DFT results

Sn2NbSSe5 in P3m1, trigonal, at p = 3 GPa / r²SCAN+D3(BJ) / mean atomic volume 22.5 Å^3/atom
LiRbSiF6 in P312, trigonal / BLYP / electron band mass 0.61 m0
Ga4Mn4WCr3Mo4 in P-43m, cubic, keeping the Mo4Cr3WMn4Al4 lattice / TM (remark: doubtful) / magnetic moment per atom 0.51 Bohr magnetons per atom
NbTa3Y4O16 in C2, monoclinic, keeping the Sc4Ta3NbO16 lattice / r2SCAN / average nearest-neighbor distance 1.929 Å / ⟨dNN⟩ (Y site, 6-fold coordination) 2.216 Å
Cr2Ru3Ga in P4/mmm / PBEsol / formation enthalpy -0.02 eV atom⁻¹
Pt4Ti2HfSb4 in Ama2, orthorhombic / OFR2 / electron band mass 0.62 m0
AlNiTa6 in Pm-3, cubic / HSE06 / formation enthalpy -0.06 eV atom⁻¹
MnCuRbTe2 in I-4m2, tetragonal, ε_[001] = -2.4%, uniaxial / PBEsol / mean atomic volume 27.2 Å^3/atom
Pt2MoSe4STe in Cm, monoclinic / HSE06 / density of states within about 0.2 eV of the Fermi energy 0.194 states/eV per atom
Ni3S in C2/m, monoclinic, at p = 10 GPa / r2SCAN / mean atomic volume 11.1 Å^3/atom
MoSe2 in P-6m2, hexagonal, at p = 2 GPa / SOGGA11 / hole effective mass (harmonic mean over directions) 1.100 m0; vs experiment: MoSe2 (phase not stated): hole mass 0.67 m_e (monolayer, spin-resolved, lighter of two spin-split valence bands)
C8H9NSe in P-1, triclinic / r²SCAN+D3(BJ) / mean atomic volume 10.3 Å^3/atom
Al8N2P4SbAs in Fmm2, +3% uniaxial strain along [001] / HSE06 / calculated lowest direct bandgap 0.691 eV
IrCaO3 in P6_322, hexagonal, (0001)-plane biaxial strain: +1% / CHGNet 0.3.0 (machine-learned potential) / ΔE vs. the undeformed cell 0.802 meV/atom / average of the two in-plane principal stresses (tension taken as positive) 0.958 GPa
CdMnMg2SeTe3 in Pm, monoclinic / HSE06 (remark: not the ground state) / formation enthalpy -0.91 eV atom⁻¹
Y2Mg in I4/mmm, tetragonal, (100)-plane biaxial strain: +0.75% / PBEsol / density of states within about 0.2 eV of the Fermi energy 1.477 states/eV per atom / average vF 1.941 10⁵ m/s / ΔE vs. the undeformed cell 0.749 meV/atom / average of the two in-plane principal stresses (tension taken as positive) 0.477 GPa